Simulation summary

We ran r²SCAN on interstitial H in a-InGaZnO4 cooled at a rate of 3 K ps⁻¹ (charge -1, as a hydroxyl whose O is bonded to Zn at 1.93 Å, Zn at 2.04 Å, In at 2.23 Å, with the next O 1.6 Å from H) (remark: a learned potential made the glass; this method's wavenumbers just missed their lab check) and found that its harmonic O–H bond-stretching wavenumber is 2986 cm-1, its R_O-H is 0.999 angstrom and its net Bader charge of H is 0.63 e.
When the aqueous cleavage of the Si-N bond of Si(OH)3-NHSiH3 (a cluster model of silicon nitride) by water (helped by NH4⁺) (3 further explicit waters, etchant at 1 mol/L, associative path) is calculated with PBE0-D3(BJ)/SMD//B3LYP-D4 (remark: this method missed its lab check; ωB97M-V's Si-N barriers are far below those from measured etch rates), the overall free-energy barrier ΔG‡ (25 °C, largest climb from the reactants or any earlier minimum) is 66.9 kJ/mol and the decadic logarithm of the Eyring–Polanyi rate per bond in s⁻¹ at 25 °C with etchant at 1 mol dm⁻³ is 1.1.